Crystal & Symmetry & Theory & Calculated energy band gap [eV] \\
\hline
orthorhombic AgSbSe & Pnma, No. 62 & HSE12s & 0.68 \\